Computed values

* Fe2PtPd (space group P4/mmm), (110) surface, 3.8 Å film: PBEsol+SOC surface energy 2.29 J m-2
* (0 1 0)-oriented silicon carbide surface (space group Amm2), 12.6 Å film: r2SCAN meta-GGA surface energy 2.51 J m-2; vs measured: SiC (hexagonal, P63mc): mean surface energy = 3 J/m²
* (0 0 1)-oriented CaRu4Sn6 surface (space group I-42m), 9.8 Å film: DFT-LDA (remark: doubtful: it includes the strain energy of another functional's geometry) surface energy 1.66 J m-2
* (1 1 0)-oriented Ca2N3Nb surface (space group C2/c), 10.8 Å film: TPSS (remark: doubtful: it includes the strain energy of another functional's geometry) surface energy 1.20 J m-2